DFT results

A surface Ru atom (bonded to 9 Ru, and to C and Co of the adsorbate; level with the adsorbate-free surface's top heavy atom) beside intact adsorbed Co(CO)3(NO) on pristine ruthenium (0001) substrate (adsorption density 0.99 nm⁻²) was studied in PBEsol ΔSCF on r²SCAN+rVV10 geometries (remark: its lab check passed, but had no case like this; partly dissociated, with a bond stretched by over 18%), where its E$_B$(Ru 3d5/2) (E$_F$ = 0, calibrated to one experimental line) equals 279.72 eV and its ruthenium 3d5/2 core-electron binding energy shift (ΔCEBE) from the same level in the substrate equals -0.27 eV.